First-principles data

Zr$_6$AuBi$_2$ (space group P31m, no. 157), neutral gold-on-zirconium antisite defect (Au$_\text{Zr}$) (11-fold site), 27-atom cell, from the pure elements by GGA-PBEsol => defect formation energy 1.3 eV
ordered LaFeGe$_{0.5}$Si$_{0.5}$ (space group P4mm, no. 99), neutral germanium-on-silicon antisite defect (Ge$_\text{Si}$), 24-atom cell, from the pure elements by r2SCAN+rVV10 => defect formation energy 0.2 eV
V$_{11}$Fe (space group C2/m, no. 12), neutral vanadium vacancy (Vac$_\text{V}$) (site 1 of 5), 24-atom cell, Fe-rich by r2SCAN+rVV10 => defect formation energy 2.5 eV
Sc2Pd3Al (space group P-3m1), neutral Al-on-Pd antisite (next to 1 Al, 6 Pd and 7 Sc), 48-atom cell, from the pure elements by vdW-DF3-opt2 (remark: doubtful: it includes the strain energy of another functional's geometry) => defect formation energy 0.9 eV
ScHf6N8 (space group Fm-3m), neutral B interstitial, 60-atom cell, from the pure elements by WC (remark: doubtful: it includes the strain energy of another functional's geometry) => defect formation energy 0.4 eV
Sc$_5$Au$_4$In (space group P4/mmm, no. 123), neutral scandium-on-indium antisite defect (Sc$_\text{In}$), 40-atom cell, from the pure elements by PET-MAD-S 1.6 (machine-learned potential) => defect formation energy 0.8 eV
Sn$_2$Ge$_3$Si$_7$ (space group Pm, no. 6), neutral silicon vacancy (V$_\text{Si}$) (site 4 of 7), 24-atom cell, from the pure elements by GGA-PBEsol => defect formation energy 2.0 eV
RhCu$_5$ (space group R32, no. 155), neutral copper vacancy (V$_\text{Cu}$) (next to 9 Cu and 3 Rh), 24-atom cell, Cu-rich by GGA-PBEsol => defect formation energy 1.5 eV
Hf4TiSe10 (space group P-3m1), neutral Se vacancy (site 1 of 5), 45-atom cell, from the pure elements by r2SCAN+D3(BJ)-ATM (remark: doubtful: it includes the strain energy of another functional's geometry) => defect formation energy 4.1 eV
PtAu$_2$Zn (space group P4/mmm, no. 123), neutral zinc-on-platinum antisite defect (Zn$_\text{Pt}$), 32-atom cell, from the pure elements by PET-OMat-S (machine-learned potential) => defect formation energy 0.3 eV
Sr$_3$Zn$_8$Ga$_3$ (space group P-1, no. 2), neutral zinc vacancy (V$_\text{Zn}$) (6-fold site), 28-atom cell, from the pure elements by HSE (remark: doubtful: it includes the strain energy of another functional's geometry) => defect formation energy 0.8 eV
Hf$_2$ZrGeO$_8$ (space group I-42m, no. 121), neutral hafnium self-interstitial (Hf$_\text{i}$), 24-atom cell, from the pure elements by SevenNet-l3i5+D3(BJ) (machine-learned potential) => defect formation energy 3.2 eV
La$_4$Cu$_2$O (space group I4/mmm, no. 139), neutral oxygen vacancy (V$_\text{O}$), 35-atom cell, from the pure elements by BEEF-vdW (remark: doubtful: it includes the strain energy of another functional's geometry) => defect formation energy 6.5 eV
SrAg$_3$Ga$_2$ (space group P6/mmm, no. 191), neutral strontium self-interstitial (Sr$_\text{i}$), 36-atom cell, from the pure elements by r²SCAN => defect formation energy 2.1 eV
Cs$_2$CaCd$_2$S$_4$ (space group C2/m, no. 12), neutral cadmium vacancy (V$_\text{Cd}$), 36-atom cell, from the pure elements by HSE (remark: doubtful: it includes the strain energy of another functional's geometry) => defect formation energy 4.2 eV
NbTi$_5$C$_6$ (space group P2/m, no. 10), neutral niobium-on-titanium antisite defect (Nb$_\text{Ti}$) (site 2 of 3), 24-atom cell, from the pure elements by r²SCAN => defect formation energy 0.6 eV